r2SCAN+SOC gives GaGeMg2 (space group P21/m) a DOS within ~0.2 eV of E_F of 0.191 states/eV per atom.